Within r²SCAN, Ba3ZnAl4 (Pmmn, no. 59) is found to have a mean interband ε2 from 800 to 2500 nm of 20.
Within r²SCAN, YZr5Zn6 (Immm) is found to have a mean interband ε2 from 800 to 2500 nm of 29.
Within r²SCAN, CeNiP (P63/mmc, no. 194) is found to have a mean interband ε2 from 800 to 2500 nm of 22.
Sr2RhPt (Amm2) was studied in r²SCAN, where its mean interband ε2 from 800 to 2500 nm equals 12.
La2MgCBi (P4/mmm, no. 123) was studied in r2SCAN+rVV10, where its mean interband ε2 from 800 to 2500 nm equals 11.
Sc4GeAs2P (P2/m) was studied in r²SCAN, where its mean interband ε2 from 800 to 2500 nm equals 21.
Within r²SCAN, Sc4Sb2N (I4/mmm, no. 139) is found to have a mean interband ε2 from 800 to 2500 nm of 25.
ScPd8Sn2 (Immm, no. 71) was studied in r²SCAN, where its mean interband ε2 from 800 to 2500 nm equals 30.
Sc4CoCu2Al (R-3m, no. 166) was studied in r²SCAN, where its mean interband ε2 from 800 to 2500 nm equals 30.
ScVRu2 (P4/mmm, no. 123) was studied in r²SCAN, where its mean interband ε2 from 800 to 2500 nm equals 27.
Within r²SCAN, Nb2Ru5GaSi2 (P4/mbm, no. 127) is found to have a mean interband ε2 from 800 to 2500 nm of 27.
Within r²SCAN, NbRhPt (Cmcm, no. 63) is found to have a mean interband ε2 from 800 to 2500 nm of 44.
Within r²SCAN, La3Co2(CN)2N (I4/mmm) is found to have a mean interband ε2 from 800 to 2500 nm of 8.2.
Within r²SCAN, Pd2AgAs (Cmcm, no. 63) is found to have a mean interband ε2 from 800 to 2500 nm of 38.
Within r²SCAN, IrAl5 (I4/mcm, no. 140) is found to have a mean interband ε2 from 800 to 2500 nm of 25.
RuIr5Ga6 (Immm, no. 71) was studied in r²SCAN, where its mean interband ε2 from 800 to 2500 nm equals 18.
Within r²SCAN, LaRh2Cu4 (I4/mmm, no. 139) is found to have a mean interband ε2 from 800 to 2500 nm of 50.
Ag9Al2Sn (P4/mmm, no. 123) was studied in r²SCAN, where its mean interband ε2 from 800 to 2500 nm equals 30.
Cu2Au4Zn (I4/mmm, no. 139) was studied in r²SCAN, where its mean interband ε2 from 800 to 2500 nm equals 32.
Within r²SCAN, Sc2AlSi2 (C2/m, no. 12) is found to have a mean interband ε2 from 800 to 2500 nm of 36.
Zr2Pd3Au4 (C2/m, no. 12) was studied in r²SCAN, where its mean interband ε2 from 800 to 2500 nm equals 29.
Pd7Ga2Sn (I4/mmm, no. 139) was studied in r²SCAN, where its mean interband ε2 from 800 to 2500 nm equals 50.
Within r²SCAN, Sc3BC3 (Cmcm, no. 63) is found to have a mean interband ε2 from 800 to 2500 nm of 7.0.
CaYPtSi3 (Imm2, no. 44) was studied in r²SCAN, where its mean interband ε2 from 800 to 2500 nm equals 20.
Within r²SCAN, Nb4Mn3Ru (Pmmm, no. 47) is found to have a mean interband ε2 from 800 to 2500 nm of 28.
Within r²SCAN, Ti6C4Bi (Cmcm) is found to have a mean interband ε2 from 800 to 2500 nm of 30.
ScNi2Sn (P63/mmc, no. 194) was studied in r²SCAN, where its mean interband ε2 from 800 to 2500 nm equals 26.
Within r²SCAN, Y2Rh3Ge (P63/mmc, no. 194) is found to have a mean interband ε2 from 800 to 2500 nm of 40.
Within r²SCAN, SrAu9Bi2 (R-3m) is found to have a mean interband ε2 from 800 to 2500 nm of 41.
Within r2SCAN+rVV10, RhTi2Se6 (C2/m, no. 12) is found to have a mean interband ε2 from 800 to 2500 nm of 11.
Ag2Au3Al (Cmmm, no. 65) was studied in r²SCAN, where its mean interband ε2 from 800 to 2500 nm equals 35.
Y8Pt3PTe4 (R-3m, no. 166) was studied in r2SCAN+rVV10, where its mean interband ε2 from 800 to 2500 nm equals 18.